Calculated properties

| compound | space group | method | result |
|---|---|---|---|
| BrNO3 | P2_12_12_1 | r²SCAN+rVV10 | E_f -0.08 eV atom⁻¹ |
| Ge2LuOs2 | I4/mmm | r2SCAN | volume 17.4 Å3/atom |